Within r2SCAN, Ce₃Co₂Zn₂ [C2/m] is found to have a shortest Ce–neighbor distance in the first coordination shell of 2.434 Å and a maximum first-shell Ce–neighbour separation r_max of 3.091 Å.